Relaxed structures from a DFT study of the aqueous oxidation of the Si-Si bond of SiH(SiH3)2-SiH3 (a cluster model of silicon) by H2O2 with H3O⁺; 3 further explicit waters, its parts already together, one-step oxidation

They can include metastable forms and fragments. Learned potentials proposed many of the starting structures.

The reactants' complex (21 H, 6 O and 4 Si atoms, charge +1, singlet), relaxed in B3LYP-D4 in a continuum of water:
31
pbc="F F F"
Si -2.974 -0.191 -1.469
Si -0.955 -1.275 -0.966
Si 0.846 -0.238 -2.053
Si -1.052 -3.526 -1.625
O -0.964 2.806 0.272
O -0.134 3.762 0.963
O 1.542 0.576 2.134
O 2.311 2.511 0.574
O 2.232 -1.775 1.382
O -1.033 0.94 2.311
H -3.202 -0.209 -2.939
H -4.115 -0.88 -0.809
H -2.948 1.222 -1.012
H -0.734 -1.228 0.506
H 0.94 1.204 -1.707
H 2.126 -0.896 -1.673
H 0.676 -0.357 -3.525
H -1.263 -3.617 -3.094
H -2.171 -4.231 -0.944
H 0.218 -4.223 -1.288
H 0.534 0.665 2.207
H 0.775 3.411 0.8
H 1.878 1.286 1.49
H 1.479 -2.389 1.365
H -1.103 2.112 0.961
H 3.113 2.968 0.878
H 2.475 2.283 -0.356
H 1.79 -0.359 1.789
H 2.591 -1.798 0.479
H -1.306 1.306 3.168
H -1.571 0.141 2.183

The products' complex (21 H, 6 O and 4 Si atoms, charge +1, singlet), relaxed in B3LYP-D4 in a continuum of water:
31
pbc="F F F"
Si -2.812 -1.616 1.488
Si -0.905 -0.358 2.036
Si 1.094 -1.467 1.486
Si -0.846 2.708 1.566
O 1.422 1.214 -2.102
O -0.969 1.093 1.195
O -0.686 -1.931 -2.225
O -1.019 0.75 -1.603
O 1.962 -1.232 -2.665
O 2.697 2.114 -0.025
H -2.8 -2.888 2.258
H -4.053 -0.863 1.812
H -2.811 -1.935 0.037
H -0.907 -0.042 3.492
H 1.051 -1.973 0.092
H 1.29 -2.619 2.407
H 2.249 -0.539 1.622
H -2.07 3.15 2.276
H 0.338 2.931 2.429
H -0.701 3.435 0.286
H 1.745 0.261 -2.309
H -1.109 0.833 -0.631
H -1.201 -2.298 -2.961
H -0.859 -2.523 -1.475
H 2.462 3.03 0.192
H 0.41 1.099 -1.881
H -1.028 -0.219 -1.789
H 1.062 -1.609 -2.515
H 2.535 -1.673 -2.018
H 1.899 1.549 -1.27
H 2.559 1.615 0.796

The reactants' complex (21 H, 6 O and 4 Si atoms, charge +1, singlet), relaxed in B3LYP-D4 in a continuum of water:
31
pbc="F F F"
Si -0.406 2.593 0.937
Si 1.216 2.918 -0.738
Si 3.282 2.014 -0.091
Si 0.511 2.071 -2.81
O 0.468 -1.175 0.976
O 0.359 -0.382 -0.212
O 0.412 -3.585 0.205
O -2.069 -0.819 -1.009
O -1.502 -0.762 2.37
O -2.39 -3.402 -0.221
H -1.634 1.961 0.394
H -0.791 3.91 1.515
H 0.12 1.753 2.042
H 1.413 4.388 -0.914
H 3.707 2.592 1.213
H 3.197 0.54 0.06
H 4.333 2.324 -1.098
H 0.433 0.589 -2.789
H 1.459 2.474 -3.884
H -0.835 2.604 -3.154
H -0.415 -0.994 1.615
H -1.885 -1.595 2.694
H 0.481 -2.172 0.669
H 0.893 -3.736 -0.626
H 0.79 -4.211 0.845
H -0.597 -0.55 -0.529
H -2.668 -0.232 -0.523
H -2.288 -1.737 -0.701
H -1.271 -0.249 3.163
H -2.868 -3.534 0.613
H -1.452 -3.596 -0.01
